Task: estimate the r2SCAN meta-GGA result for a Na-for-Pb substitution in B1 lead(II) selenide (dopant: Na, 3.7%).
Answer: lattice constant a 6.155 Å, mean distance from the doped site to its 6 nearest neighbours 3.075 Å and change in volume per atom -1.079 %

Q: What does r²SCAN+SOC give for hexagonal Nb4InC2P (space group P-6m2, hexagonal)?
A: The density of states within about 0.2 eV of the Fermi level is 0.420 states/eV per atom.

Q: What does vdW-DF3-opt2 give for orthorhombic Sc5AlN6 (space group Cmmm, orthorhombic) (remark: doubtful: it includes the strain energy of another functional's geometry)?
A: The energy of formation is -1.98 eV per atom.

Q: What does DFT (PBEsol) give for Ba3NiRu2Ir3Sb4As2 (space group C2)?
A: The computed band gap is 0.00 eV.

Q: What does HISS give for an ultrathin sheet of rhombohedral silicon carbide (space group R3m, rhombohedral) (3-layer) (remark: doubtful)?
A: The electron affinity is 2.46 eV.
As measured, SiC (4H, P63mc) has an electron affinity of 3.5 eV (300 K).

Q: What does SevenNet-0 (machine-learned potential) give for tetragonal Sc8FeRu3Pd4 (space group I4/mmm, tetragonal)?
A: The volume is 17.1 Å³ per atom.

Task: estimate the DFT (PBEsol) result for the (10-11) surface of rhombohedral Ca4Se3 (space group R-3m, rhombohedral) (10.6-Å-thick slab) (remark: doubtful: the cells may differ in a second way, such as a distortion that only some of them made, so their differences needn't come from the stated change).
Answer: surface energy 0.96 J/m²

Task: estimate the r²SCAN+D3(BJ)-ATM result for a neutral Al antisite on the As site in orthorhombic Ga3AlAs2Sb2 (space group Cmm2, orthorhombic) (32 atoms per supercell) (remark: doubtful).
Answer: net spin moment of the cell 0.296 μB and largest spin moment on one atom 0.043 μB

Task: estimate the HSE06 hybrid DFT result for a (100) surface slab of YPd2Au8 (thickness ≈ 7 Å, indices referred to the ordered cell, Ag substituted for the outermost Au).
Answer: computed band gap 0.00 eV

Task: estimate the SevenNet-0 (machine-learned potential) result for tetragonal WCo2Ni (space group I-4m2, tetragonal) (remark: without LO-TO splitting).
Answer: top optical phonon 223 cm⁻¹

Q: What does PET-OMat-S (machine-learned potential) give for Na substituting for Sr in Sr2RuAlO6 (space group Fm-3m) (1 in 8) (remark: not the ground state)?
A: The substitution energy is 3.47 eV.

Q: What does HSE03 give for the (010) surface of orthorhombic GaAlBAs3 (space group Imm2, orthorhombic) (11.3-Å-thick slab)?
A: The electron affinity is 4.45 eV.